First-principles data

[r2SCAN] Hg3O2Cl2 (space group I2_13): calculated smallest direct band-gap energy E_g,dir = 1.49 eV
[HSE06] Na5CuO2S (space group P4/mmm): calculated smallest direct band-gap energy E_g,dir = 3.41 eV